Calculated properties

crystal  symmetry  case  theory  remark  formation energy [eV]  experiment
monoclinic niobium molybdenum selenide NbMoSe4  #8  neutral Nb_Mo defect, relative to the pure elements, supercell of 36 atoms  r2SCAN+D3(BJ)  doubtful: it includes the strain energy of another functional's geometry  -0.73  -
YPtGa3  I-4m2  neutral Pt-on-Ga antisite (5-fold site), 25-atom cell, from the pure elements  LDA  doubtful: it includes the strain energy of another functional's geometry  -0.26  -
tetragonal Ca3BN3  #123  neutral V_N defect (5-fold site), relative to the pure elements, supercell of 28 atoms  PBE  -  3.97  -
Ga6Te3SeS2  -  neutral V_Ga defect (next to 1 Ga and 3 Te) in a sheet, relative to the pure elements, supercell of 36 atoms  MACE-MPA-0 (machine-learned potential)  -  1.63  -
trigonal WMoSSe3  #156  neutral V_W defect, in-plane strain: -2% biaxial, plane: (0001), cell size: 24 atoms, μi = μi(pure element)  PBE+D3(BJ)  -  5.32  -
tetragonal BiOBr  -  neutral V_Bi defect, relative to the pure elements, supercell of 24 atoms  LDA  doubtful: it includes the strain energy of another functional's geometry  6.98  -
monoclinic ordered Sn0.1Si0.4Ge0.5  #8  neutral V_Ge defect (site 5 of 5), relative to the pure elements, supercell of 30 atoms  PBE  -  1.90  -
trigonal ordered CdS0.5Se0.5  #156  neutral V_Cd defect (next to 1 S and 3 Se), relative to the pure elements, supercell of 32 atoms  revPBE  doubtful: it includes the strain energy of another functional's geometry  2.81  -
trigonal titanium molybdenum nitride TiMoN  #157  neutral V_N defect (site 2 of 2), relative to the pure elements, supercell of 27 atoms  PBE  -  3.43  -
Ti8C5  R-3m  neutral Ti vacancy (4-fold site), 26-atom cell, Ti-rich  PBE  doubtful: it includes the strain energy of another functional's geometry  6.10  -
monoclinic platinum palladium nickel silicide PtPd2NiSi4  #6  neutral V_Si defect (site 3 of 4), relative to the pure elements, supercell of 32 atoms  PET-MAD-S 1.6 (machine-learned potential)  -  0.98  -
ScInN2  P2/m  neutral Sc-on-In antisite (site 2 of 2), 24-atom cell, from the pure elements  LDA  doubtful: it includes the strain energy of another functional's geometry  -4.42  -
rhombohedral indium gallium aluminum oxide InGaAl2O6  #146  neutral Ga_i defect, relative to the pure elements, supercell of 40 atoms  PBE+D3(BJ)  doubtful: it includes the strain energy of another functional's geometry  6.66  -
Al  -  neutral V_Al defect, relative to the pure elements, supercell of 27 atoms  MACE-MPA-0 (machine-learned potential)  -  0.69  Al (Fm-3m): vacancy formation energy = 0.67 eV (monovacancy)
HfZrSe4  R-3m  neutral Se vacancy (next to 1 Hf, 3 Se and 3 Zr), 24-atom cell, from the pure elements  PBEsol  -  0.64  -
tetragonal Cd3SiO5  #129  neutral V_Cd defect (5-fold site), relative to the pure elements, supercell of 36 atoms  PBE  -  4.92  -